Calculated properties

With MS1, we obtain for TiMo2AlN4 in P3m1 a calculated band gap E_g of 0.00 eV. With HSEsol, we obtain for Cd2Mg3 in C2/m a calculated band gap E_g of 0.00 eV. With HSE06 hybrid DFT, we obtain for BaCaGa2Zn2 in P-3m1 a calculated band gap E_g of 0.00 eV. With MS0, we obtain for GaIn2Ir2Pd in I4mm a calculated band gap E_g of 0.00 eV. With r2SCAN0, we obtain for ClF2IK2 in I4mm a calculated band gap E_g of 3.57 eV. Calculations on Ga2SSi in I-42d (+2% strain along the [100] axis, no transverse cell relaxation) with r2SCAN meta-GGA yield a calculated band gap E_g of 1.62 eV. Calculations on Ag8CoCu in Cmmm (fixed CoCuPt8 cell) with DFT (PBEsol) yield a calculated band gap E_g of 0.00 eV. Calculations on MgZn3SeTe3 in Pmm2 with HSE06 hybrid DFT yield a calculated band gap E_g of 2.26 eV. Calculations on Ti2ZnPb in P4/mmm with HSE06 hybrid DFT yield a calculated band gap E_g of 0.00 eV. With DFT (PBEsol), we obtain for AlAuTi in P6_3/mmc a calculated band gap E_g of 0.00 eV. Calculations on AlSiP in P3m1 (-3% uniaxial strain along [0001]) with HLE17 yield a calculated band gap E_g of 1.99 eV. Calculations on O4SbY in P2_1/c with DFT-LDA yield a calculated band gap E_g of 2.25 eV.